{"formula": "perovskite BaZrO3:Zn,Nb (1 Zn_Zr + 2 Nb_Zr per 8 f.u.)", "case": "lowest arrangement found, stress-free, space group P4/m, pseudocubic axes a ≤ b ≤ c", "xc": "GGA-PBEsol", "remark": "the same calculation in r2SCAN+rVV10 missed its lab check", "frequency of the a-polarised soft phonon [cm^-1]": 104, "frequency of the soft mode polarized along b [cm^-1]": 71, "soft TO mode frequency for E ∥ c [cm^-1]": 71, "fractional soft-mode contribution to ε_ion along a": 0.50, "soft-mode fraction of the ionic dielectric constant along b": 0.28, "fractional soft-mode contribution to ε_ion along c": 0.28}
{"formula": "superlattice of alternating (111) layers of rock-salt MgO and CaO", "case": "2 and 2 cation planes in turn, stress-free, space group R-3m, pseudocubic axes a ≤ b ≤ c", "xc": "GGA-PBEsol", "remark": "the same calculation in r2SCAN+rVV10 missed its lab check", "frequency of the a-polarised soft phonon [cm^-1]": 289, "frequency of the soft mode polarized along b [cm^-1]": 289, "soft TO mode frequency for E ∥ c [cm^-1]": 289, "fractional soft-mode contribution to ε_ion along a": 0.28, "soft-mode fraction of the ionic dielectric constant along b": 0.28, "fractional soft-mode contribution to ε_ion along c": 0.28}
{"formula": "perovskite CaTiO3/CaHfO3 (001) superlattice", "case": "1 and 1 cation planes in turn, stress-free, space group P21, pseudocubic axes a ≤ b", "xc": "GGA-PBEsol", "remark": "the same calculation in r2SCAN+rVV10 missed its lab check; the cell is polar, so this may be a frozen ferroelectric's response", "frequency of the a-polarised soft phonon [cm^-1]": 95, "frequency of the soft mode polarized along b [cm^-1]": 142, "soft TO mode frequency for E ∥ c [cm^-1]": 171, "fractional soft-mode contribution to ε_ion along a": 0.11, "soft-mode fraction of the ionic dielectric constant along b": 0.14, "fractional soft-mode contribution to ε_ion along c": 0.12}
{"formula": "anatase-phase TiO2 in which 1 In and 1 V replace Ti atoms in a cell of 16 formula units", "case": "lowest arrangement found, stress-free, space group P1, the ideal anatase cell's axes a ≤ b", "xc": "r2SCAN+rVV10", "remark": "this method missed its lab check; the cell is polar, so this may be a frozen ferroelectric's response", "frequency of the a-polarised soft phonon [cm^-1]": 48, "frequency of the soft mode polarized along b [cm^-1]": 257, "soft TO mode frequency for E ∥ c [cm^-1]": 317, "fractional soft-mode contribution to ε_ion along a": 0.35, "soft-mode fraction of the ionic dielectric constant along b": 0.28, "fractional soft-mode contribution to ε_ion along c": 0.13}
{"formula": "perovskite SrZrO3 with 1 Mg for Sr in 8 formula units", "case": "stress-free, space group Pm, pseudocubic axes a ≤ b ≤ c", "xc": "GGA-PBEsol", "remark": "the same calculation in r2SCAN+rVV10 missed its lab check; the cell is polar, so this may be a frozen ferroelectric's response", "frequency of the a-polarised soft phonon [cm^-1]": 94, "frequency of the soft mode polarized along b [cm^-1]": 179, "soft TO mode frequency for E ∥ c [cm^-1]": 220, "fractional soft-mode contribution to ε_ion along a": 0.15, "soft-mode fraction of the ionic dielectric constant along b": 0.11, "fractional soft-mode contribution to ε_ion along c": 0.12}
{"formula": "SrZrO3 in the perovskite structure with 1 H_i and 1 Zr-site Ga per 8 f.u.", "case": "lowest arrangement found, stress-free, space group P1, pseudocubic axes a ≤ b ≤ c", "xc": "r2SCAN+rVV10", "remark": "this method missed its lab check; the cell is polar, so this may be a frozen ferroelectric's response", "frequency of the a-polarised soft phonon [cm^-1]": 236, "frequency of the soft mode polarized along b [cm^-1]": 202, "soft TO mode frequency for E ∥ c [cm^-1]": 209, "fractional soft-mode contribution to ε_ion along a": 0.15, "soft-mode fraction of the ionic dielectric constant along b": 0.08, "fractional soft-mode contribution to ε_ion along c": 0.14}
{"formula": "TiO2 (anatase, 16 f.u. cell, 1 C in place of Ti)", "case": "stress-free, space group P1, the ideal anatase cell's axes a ≤ b", "xc": "r2SCAN+rVV10", "remark": "this method missed its lab check; the cell is polar, so this may be a frozen ferroelectric's response", "frequency of the a-polarised soft phonon [cm^-1]": 268, "frequency of the soft mode polarized along b [cm^-1]": 250, "soft TO mode frequency for E ∥ c [cm^-1]": 328, "fractional soft-mode contribution to ε_ion along a": 0.26, "soft-mode fraction of the ionic dielectric constant along b": 0.11, "fractional soft-mode contribution to ε_ion along c": 0.16}
{"formula": "NaCl-type CaO with 8 Zn substituted for Ca per 16 formula units", "case": "one quasi-random cell, stress-free, space group P1, pseudocubic axes a ≤ b ≤ c", "xc": "LDA", "remark": "the same calculation in r2SCAN+rVV10 missed its lab check", "frequency of the a-polarised soft phonon [cm^-1]": 58, "frequency of the soft mode polarized along b [cm^-1]": 89, "soft TO mode frequency for E ∥ c [cm^-1]": 89, "fractional soft-mode contribution to ε_ion along a": 0.18, "soft-mode fraction of the ionic dielectric constant along b": 0.11, "fractional soft-mode contribution to ε_ion along c": 0.12}
{"formula": "perovskite CaTiO3:La,Na (1 La_Ca + 1 Na_Ca per 8 f.u.)", "case": "lowest arrangement found, stress-free, space group Pm, pseudocubic axes a ≤ b ≤ c", "xc": "r2SCAN+rVV10", "remark": "this method missed its lab check; the perovskite cell's tilts and polarity may come from its cation order; the cell is polar, so this may be a frozen ferroelectric's response; its force constants are noisier than usual", "frequency of the a-polarised soft phonon [cm^-1]": 69, "frequency of the soft mode polarized along b [cm^-1]": 101, "soft TO mode frequency for E ∥ c [cm^-1]": 132, "fractional soft-mode contribution to ε_ion along a": 0.70, "soft-mode fraction of the ionic dielectric constant along b": 0.29, "fractional soft-mode contribution to ε_ion along c": 0.14}
{"formula": "CaTiO3 in the perovskite structure with 2 Bi and 2 Sc substituting for Ca and Ti, respectively, per 8 f.u.", "case": "one quasi-random cell, stress-free, space group P1, pseudocubic axes a ≤ b ≤ c", "xc": "LDA", "remark": "the same calculation in r2SCAN+rVV10 missed its lab check; the perovskite cell's tilts and polarity may come from its cation order; the cell is polar, so this may be a frozen ferroelectric's response", "frequency of the a-polarised soft phonon [cm^-1]": 93, "frequency of the soft mode polarized along b [cm^-1]": 103, "soft TO mode frequency for E ∥ c [cm^-1]": 114, "fractional soft-mode contribution to ε_ion along a": 0.11, "soft-mode fraction of the ionic dielectric constant along b": 0.32, "fractional soft-mode contribution to ε_ion along c": 0.19}
{"formula": "BaTiO3 in the perovskite structure with 1 H_i and 1 Ti-site Y per 8 f.u.", "case": "lowest arrangement found, stress-free, space group P1, pseudocubic axes a ≤ b ≤ c", "xc": "r2SCAN+rVV10", "remark": "this method missed its lab check; the cell is polar, so this may be a frozen ferroelectric's response", "frequency of the a-polarised soft phonon [cm^-1]": 224, "frequency of the soft mode polarized along b [cm^-1]": 145, "soft TO mode frequency for E ∥ c [cm^-1]": 157, "fractional soft-mode contribution to ε_ion along a": 0.18, "soft-mode fraction of the ionic dielectric constant along b": 0.13, "fractional soft-mode contribution to ε_ion along c": 0.27}